Calculated properties

At the PBEsol level, Pd₇Co [I4/mmm] shows a total magnetic moment per atom of 0.54 μB per atom.
At the PBEsol level, ScNiBi [F-43m] (on the lattice of YNiBi) shows a total magnetic moment per atom of 0.00 μB per atom.
At the LDA+U level, VSrF₆ [R3̄m] (biaxial ε_∥ = +2%, (112̄0) plane) shows a total magnetic moment per atom of 0.12 μB per atom.
According to r²SCAN, CuAu-I-type PdMn (+2% uniaxial strain parallel to [001]) has a total magnetic moment per atom of 0.00 μB per atom.